r2SCAN run on tetragonal Ti2MnCo [No. 123] finished: plasma frequency ω_p = 4.13 eV, rms band velocity at the Fermi level = 4.58 ×10⁵ m/s, bulk resistivity × electron mean free path = 14.5 ×10⁻¹⁶ Ω m², minimum unscreened plasma frequency = 3.92 eV, highest plasma frequency ω_p in any direction = 4.50 eV, resistivity × MFP along the best axis = 12.2 ×10⁻¹⁶ Ω m²
r2SCAN run on tetragonal CrCoPt2 [No. 139] finished: plasma frequency ω_p = 4.07 eV, rms band velocity at the Fermi level = 3.16 ×10⁵ m/s, bulk resistivity × electron mean free path = 10.7 ×10⁻¹⁶ Ω m², minimum unscreened plasma frequency = 2.82 eV, highest plasma frequency ω_p in any direction = 4.57 eV, resistivity × MFP along the best axis = 9.17 ×10⁻¹⁶ Ω m²